Ca2YMn3O9 (Pnma, orthorhombic)
functional: r2SCAN+U
shear modulus G: 84 GPa
Young's modulus (Y): 218 GPa

BaCaNI (R-3m, rhombohedral)
functional: r2SCAN+rVV10
magnetic moment per atom: 0.00 μ_B/atom

La3SnSi (Cmmm, orthorhombic), (201) face
functional: DFT-r2SCAN
work function φ: 2.92 eV

EuHfF7 (P21, monoclinic)
functional: r2SCAN+rVV10
formation energy from the elements: -4.05 eV/atom

Li3FeIn2O6 (C2/m, monoclinic)
functional: DFT-HSE06
theoretical direct band gap: 3.70 eV
D_calc: 5.39 g/cc
E_compound − E_competing phases: 43 meV atom⁻¹

CaFeSi2O6 (C2/c, monoclinic)
functional: r2SCAN+U
shear modulus G: 51 GPa
Young's modulus (Y): 134 GPa
measured: shear modulus = 61 GPa (hedenbergite, single crystal, 298 K, isotropic average)

β-manganese(II) sulfide (F-43m, cubic)
functional: r2SCAN+rVV10
maximum local moment m_max: 4.09 μ_B
μ_0M_s: 0.00 T
energy gain of the FM state over the most stable alternative spin configuration: -210 meV per magnetic atom
measured: ordered moment = 5 μB (β, for Mn, 4.7 K)

NiAs-type MnSb (P63/mmc)
functional: DFT-r2SCAN
D_calc: 6.79 g/cc
E_compound − E_competing phases: -22 meV atom⁻¹
cohesive energy of the solid: 3.12 eV/atom
DOS at EF: 0.41 per eV per atom
measured: density = 6.9 g/cm³

Ba3(BO3)P (P63/mmc, hexagonal)
functional: diffusion Monte Carlo on cohesion (with LDA's fixed nodes)
atomisation energy per atom calculated with diffusion QMC: 5.40 eV/atom

rock salt manganese monoxide (Fm-3m, cubic), start: r²SCAN
functional: G₀W₀@r2SCAN
fundamental gap from single-shot GW on top of r²SCAN: 2.84 eV
smallest direct QP gap between same-spin bands from single-shot GW on r2SCAN: 3.35 eV
splitting between majority- and minority-spin conduction band minima in r²SCAN-based G0W0: 0.00 eV
energy separation between the spin-up and spin-down valence band maxima in single-shot GW starting from r2SCAN: 0.00 eV
measured: band gap = 3.7 eV

Hg2P2O7·2H2O (P-1, triclinic)
functional: DFT-HSE06
theoretical energy gap: 3.74 eV

2H-tantalum diselenide
functional: rev-vdW-DF2
magnetic moment per atom: 0.00 μ_B/atom

Ga2SiTe (I-42d, tetragonal)
functional: derived from AFQMC on cohesion (with the RPA's size correction)
electron correlation contribution to the cohesive energy: 1.53 eV/atom

Si2Se (Cmcm, orthorhombic)
functional: DFT-HSE06
theoretical direct band gap: 0.50 eV
theoretical fundamental gap including spin–orbit effects: 0.49 eV

Li2TiTeO6 (Pnn2, orthorhombic)
functional: DFT-r2SCAN
D_calc: 4.54 g/cc
E_compound − E_competing phases: -15 meV atom⁻¹
cohesive energy of the solid: 4.90 eV/atom

cobalt blue (CoAl2O4)
functional: a test of r2SCAN's magnetic order (no splitting calculated)
remark: not an altermagnet
HSE06-calculated average altermagnetic (AM) splitting of opposite-spin bands: 0.000 eV

TlLaS2 (R-3m, rhombohedral)
functional: r2SCANh
theoretical direct band gap: 3.43 eV
theoretical fundamental gap including spin–orbit effects: 2.77 eV
D_calc: 5.75 g/cc
E_compound − E_competing phases: -2 meV atom⁻¹

potassium calcium chloride (KCaCl3) (Pm-3m, cubic)
functional: r2SCAN+rVV10
magnetic moment per atom: 0.00 μ_B/atom

Mn2O(BO3) (P21/c, monoclinic)
functional: r2SCAN+U
mean atomic volume: 10.3 Å³ per atom

Sr2ZnN2 (I4/mmm, tetragonal)
functional: r2SCAN+rVV10
formation energy from the elements: -0.77 eV/atom

Y3C2 (P-3m1, trigonal)
functional: optB86b-vdW
magnetic moment per atom: 0.00 μ_B/atom

Ca2BiMnO6 (Cmc21, orthorhombic), (010) face
functional: DFT-r2SCAN
specific surface energy: 0.57 J m⁻²

SrMo2TeO9 (P21, monoclinic)
functional: DFT-r2SCAN
formation energy from the elements: -2.15 eV/atom

NaGe2N3 (Cmc21)
functional: DFT-r2SCAN
mean atomic volume: 12.2 Å³ per atom